{"compound": "RhCoAl2", "space_group": "No. 123", "system": "(110) slab, 8.3 Å slab", "method": "DFT-PBE", "electron work function [eV]": 4.8}
{"compound": "epsilon-tantalum nitride", "space_group": "No. 189", "system": "(10-10) slab, 16.5 Å slab", "method": "RPBE", "electron work function [eV]": 4.3, "expt.": "TaN (phase not stated): work function = 4.3 eV (film, approximate, gate metal)"}
{"compound": "tin", "system": "(110)-oriented film, thickness ≈ 10 Å", "method": "DFT-PBE", "electron work function [eV]": 4.0}
{"compound": "HfTiSi2", "space_group": "Pmn21", "system": "(010) surface, 19.9 Å film", "method": "DFT-PBE", "electron work function [eV]": 2.9}
{"compound": "WSiC2", "space_group": "No. 186", "system": "(11-20) slab, 4.6 Å slab", "method": "DFT-PBE", "electron work function [eV]": 4.7}
{"compound": "AlCu", "system": "(100) film, about 9 Å thick, with Pt for the outermost Al", "method": "DFT-PBEsol", "electron work function [eV]": 4.6}
{"compound": "rocksalt vanadium carbide", "space_group": "No. 225", "system": "(001) slab, 18.8 Å slab", "method": "DFT-PBE", "electron work function [eV]": 4.3, "expt.": "VC (Fm-3m): work function = 3.85 eV (298 K)"}
{"compound": "hafnium carbide", "system": "(001)-oriented film, thickness ≈ 9 Å", "method": "DFT-PBE", "electron work function [eV]": 3.9}
{"compound": "VAsBr", "space_group": "No. 156", "system": "two-dimensional crystal, 1-layer", "method": "DFT (LDA)", "remark": "doubtful", "electron work function [eV]": 4.5}
{"compound": "CuAl2-type chromium diantimonide", "space_group": "No. 140", "system": "(101) slab, 4.3 Å slab", "method": "DFT-r2SCAN", "electron work function [eV]": 4.2}
{"compound": "molybdenum monocarbide", "space_group": "No. 194", "system": "(10-10) slab, 5.0 Å slab", "method": "DFT-PBEsol", "electron work function [eV]": 4.6, "expt.": "MoC (phase not stated): work function = 3.8 eV"}
{"compound": "FeNbSe4", "space_group": "No. 8", "system": "two-dimensional crystal, 1-layer", "method": "DFT (LDA)", "electron work function [eV]": 5.0}
{"compound": "Nb3V", "space_group": "No. 51", "system": "(100) slab, 9.6 Å slab", "method": "DFT-r2SCAN", "electron work function [eV]": 3.6}
{"compound": "titanium aluminide", "space_group": "No. 129", "system": "(100) slab, 8.4 Å slab", "method": "DFT-PBEsol", "electron work function [eV]": 3.9}
{"compound": "PdNi3", "space_group": "No. 59", "system": "(100) slab, 8.3 Å slab", "method": "DFT-PBEsol", "electron work function [eV]": 5.2}
{"compound": "TiNbO4", "system": "(100)-oriented film, ~10 Å thick ({110} of the parent tetragonal lattice), outermost O replaced by S", "method": "DFT-PBEsol", "electron work function [eV]": 5.3}